Within GFN1-xTB (tight binding), AuAl3P4 [P3m1] is found to have a second-order elastic constant C44 of 19.24 GPa, a ν_VRH of 0.355, a vL (polycrystal) of 5.191 km/s, a shear sound speed (polycrystalline) of 2.463 km/s and a Debye temperature ΘD from the average sound velocity of 297.3 K.
Within PET-MAD-S 1.6+D3(BJ) (machine-learned potential), AlGa3Se4F4 [P3m1, trigonal] is found to have a second-order elastic constant C44 of 12.46 GPa and a ν_VRH of 0.253.
IrPt2 [P-3m1, trigonal] was studied in PET-OMAD-S (machine-learned potential), where its second-order elastic constant C44 equals 105.4 GPa, its ν_VRH equals 0.331, its vL (polycrystal) equals 4.479 km/s, its shear sound speed (polycrystalline) equals 2.251 km/s and its Debye temperature ΘD from the average sound velocity equals 306.8 K.
InAl4P3As2 [I-4m2, tetragonal] was studied in GFN1-xTB (tight binding), where its second-order elastic constant C44 equals 12.35 GPa, its ν_VRH equals 0.370, its calculated Vickers hardness (empirical relation) equals 2.864 GPa, its vL (polycrystal) equals 5.182 km/s, its shear sound speed (polycrystalline) equals 2.355 km/s and its Debye temperature ΘD from the average sound velocity equals 279.6 K.
Within PET-OMat-S (machine-learned potential), CoAu2AgIn [P3m1, trigonal] is found to have a second-order elastic constant C44 of 24.09 GPa, a ν_VRH of 0.418, a vL (polycrystal) of 3.064 km/s, a shear sound speed (polycrystalline) of 1.150 km/s and a Debye temperature ΘD from the average sound velocity of 145.4 K.
Hg4S3Se [I4/mmm, tetragonal] was studied in PET-MAD-S 1.6 (machine-learned potential), where its second-order elastic constant C44 equals 23.59 GPa, its ν_VRH equals 0.386, its vL (polycrystal) equals 3.131 km/s, its shear sound speed (polycrystalline) equals 1.351 km/s and its Debye temperature ΘD from the average sound velocity equals 162.4 K.
LiNbTe2 [P6_3/mmc, hexagonal] was studied in PET-OMat-S (machine-learned potential), where its second-order elastic constant C44 equals 32.61 GPa, its ν_VRH equals 0.235, its vL (polycrystal) equals 3.786 km/s, its shear sound speed (polycrystalline) equals 2.227 km/s and its Debye temperature ΘD from the average sound velocity equals 257.7 K.
Within SevenNet-0 (machine-learned potential), Ti2ZnAl [P4/mmm, tetragonal] is found to have a second-order elastic constant C44 of 38.40 GPa, a ν_VRH of 0.403, a vL (polycrystal) of 5.731 km/s, a shear sound speed (polycrystalline) of 2.306 km/s and a Debye temperature ΘD from the average sound velocity of 311.0 K.